DFT results

1. Ti2Ni (#139), -1.2% biaxial strain in the (001) plane: r2SCAN unit-cell parameter a 2.956 angstrom, unit-cell parameter c 9.839 angstrom, density 5.965 g cm⁻³, average nearest-neighbor distance ⟨d_NN⟩ 2.599 angstrom, smallest first-neighbour distance of titanium 2.599 angstrom, longest Ti–neighbour distance in the first coordination sphere 3.376 angstrom
2. K3ZnF6 (P-1), +1.5% biaxial strain in the (001) plane: r2SCAN unit-cell parameter a 6.078 angstrom, unit-cell parameter b 6.085 angstrom, unit-cell parameter c 6.122 angstrom, density 3.005 g cm⁻³, average nearest-neighbor distance ⟨d_NN⟩ 2.142 angstrom, smallest first-neighbour distance of fluorine 1.931 angstrom
3. Ga4AlAs2Sb3 (#44): r2SCAN unit-cell parameter a 4.213 angstrom, unit-cell parameter b 21.02 angstrom, unit-cell parameter c 5.952 angstrom, density 5.171 g cm⁻³, average nearest-neighbor distance ⟨d_NN⟩ 2.524 angstrom
4. Sc2Ru3Ir (#166): r2SCAN unit-cell parameter a 5.095 angstrom, unit-cell parameter c 13.01 angstrom, density 9.968 g cm⁻³, average nearest-neighbor distance ⟨d_NN⟩ 2.710 angstrom, avg. distance from Ru to its 6 NNs 2.572 angstrom
5. Ba2PtAu (Amm2), at 1.5 GPa: r2SCAN unit-cell parameter a 4.722 angstrom, unit-cell parameter c 11.78 angstrom, density 9.088 g cm⁻³, average nearest-neighbor distance ⟨d_NN⟩ 3.139 angstrom, smallest first-neighbour distance of platinum 2.979 angstrom, volumetric strain -3.422 %
6. CsRbSrSe2O8 (#160): r2SCAN unit-cell parameter a 5.816 angstrom, unit-cell parameter c 22.79 angstrom, density 4.416 g cm⁻³, average nearest-neighbor distance ⟨d_NN⟩ 1.900 angstrom
7. MoSi2-type Au2Al, +1% biaxial strain in the (110) plane: r2SCAN unit-cell parameter a 3.341 angstrom, unit-cell parameter c 8.880 angstrom, density 14.11 g cm⁻³, average nearest-neighbor distance ⟨d_NN⟩ 2.714 angstrom, smallest first-neighbour distance of aluminum 2.714 angstrom, longest Al–neighbour distance in the first coordination sphere 3.341 angstrom
8. Ta2RuNiSn2 (#122): r2SCAN unit-cell parameter a 6.077 angstrom, unit-cell parameter c 12.11 angstrom, density 11.27 g cm⁻³, average nearest-neighbor distance ⟨d_NN⟩ 2.603 angstrom
9. silver gallium telluride (#5): r2SCAN unit-cell parameter a 6.126 angstrom, unit-cell parameter b 6.121 angstrom, unit-cell parameter c 6.554 angstrom, density 5.849 g cm⁻³, average nearest-neighbor distance ⟨d_NN⟩ 2.690 angstrom, avg. distance from Ga to its 4 NNs 2.665 angstrom; vs measured: AgGaTe2 (chalcopyrite, I-42d): density = 6.05 g/cm³ (X-ray)
10. In2PbBr2I2 (#12), +2.4% biaxial strain in the (100) plane: r2SCAN unit-cell parameter a 15.86 angstrom, unit-cell parameter b 4.578 angstrom, unit-cell parameter c 8.419 angstrom, density 5.041 g cm⁻³, average nearest-neighbor distance ⟨d_NN⟩ 3.188 angstrom, smallest first-neighbour distance of lead 3.077 angstrom
11. BiSbTe3 (#11): r2SCAN unit-cell parameter a 7.567 angstrom, unit-cell parameter b 4.333 angstrom, unit-cell parameter c 11.45 angstrom, density 6.438 g cm⁻³, average nearest-neighbor distance ⟨d_NN⟩ 3.023 angstrom, conventional unit cell angle β 101.3 degrees
12. RbVCl6 (C2/m): PBEsol unit-cell parameter a 9.776 angstrom, unit-cell parameter c 8.091 angstrom, density 2.570 g cm⁻³, average nearest-neighbor distance ⟨d_NN⟩ 2.395 angstrom, conventional unit cell angle β 125.1 degrees
13. beta-beryllium oxide: r2SCAN unit-cell parameter a 4.604 angstrom, unit-cell parameter c 2.683 angstrom, density 2.921 g cm⁻³, average nearest-neighbor distance ⟨d_NN⟩ 1.614 angstrom, smallest first-neighbour distance of beryllium 1.614 angstrom, longest Be–neighbour distance in the first coordination sphere 1.669 angstrom; vs measured: a = 4.75, c = 2.74 Å (β, high-temperature phase, prepared at 2100 C, X-ray diffraction), density = 2.69 g/cm³ (rutile, high-temperature form, above about 2050 C)
14. SnPt2S4Se2 (#156), +1.5% uniaxial strain along [1-100]: r²SCAN+D3(BJ) unit-cell parameter a 3.675 angstrom, unit-cell parameter c 16.27 angstrom, density 7.000 g cm⁻³, average nearest-neighbor distance ⟨d_NN⟩ 2.483 angstrom, smallest first-neighbour distance of selenium 2.481 angstrom, longest Se–neighbour distance in the first coordination sphere 2.674 angstrom
15. HgZnSe2 (#8), at 4 GPa: r2SCAN unit-cell parameter a 13.56 angstrom, unit-cell parameter b 4.065 angstrom, unit-cell parameter c 7.159 angstrom, density 7.234 g cm⁻³, average nearest-neighbor distance ⟨d_NN⟩ 2.456 angstrom, smallest first-neighbour distance of mercury 2.603 angstrom
16. Zr2VB4 (#71), +1.2% biaxial strain in the (001) plane: r2SCAN unit-cell parameter a 3.160 angstrom, unit-cell parameter b 3.393 angstrom, unit-cell parameter c 14.62 angstrom, density 5.861 g cm⁻³, average nearest-neighbor distance ⟨d_NN⟩ 2.045 angstrom, smallest first-neighbour distance of boron 1.721 angstrom